{"compound": "Ge at the (11-22)[1-100] symmetric tilt grain boundary of hcp Ru", "system": "A = 0.95 nm² per solute", "method": "r2SCAN", "remark": "not checked against measurements; the host has moments that may be an artifact", "ΔE_seg,FS from substitutional bulk Ru, minimum-energy site on either fracture surface, negative if bound [eV]": -2.23}